formula, symmetry, case, theory, remark, result
alpha-quartz SiO2, P3221, "vacancy of O next to interstitial H, net spin 1 μB at charge 0 and 0 μB at charge -1, in a metastable form at charge 0", r2SCAN meta-GGA, one charge is never the lowest (negative U); one vibration describes it poorly; such values missed their lab check, "Huang–Rhys factor S for relaxation in charge state 0 from the geometry of charge state -1 60; effective phonon energy ħΩ in charge state 0, along the 0/-1 configuration coordinate 30 meV; Huang–Rhys factor S for relaxation in charge state -1 from the geometry of charge state 0 61; effective phonon energy ħΩ in charge state -1, along the 0/-1 configuration coordinate 39 meV; FWHM at 0 K of the luminescence from hole capture by a centre of charge -1 0.53 eV"
"aqueous cleavage of the Si-Si bond of Si(OH)-Si at a corner of a ten-atom cage cut from silicon and capped with H, as on a (111) face (a cluster model of silicon) by HF with H3O⁺", -, "explicit solvation by 3 extra waters, 1 molar etchant in preassociated form, associative channel", LC-ωPBE-D3(BJ)/SMD//B3LYP-D4, this method missed its lab check, "G(reactant complex) − G(separated reactants) at 25 °C 18.2 kJ mol⁻¹; relative Gibbs energy of TS1 (Si-F bond forming and H transfer, 25 °C, separated reactants taken as zero) 88.8 kJ mol⁻¹; ΔG_IM relative to the sum of the isolated reactants (adduct intermediate, T = 25 °C) 82.8 kJ mol⁻¹; Gibbs free energy of TS2 (Si–Si cleavage with 3 H transfers) relative to the separated reactants at 25 °C 131.6 kJ mol⁻¹; Gibbs free energy of the product complex relative to the separated reactants at 25 °C -55.3 kJ mol⁻¹"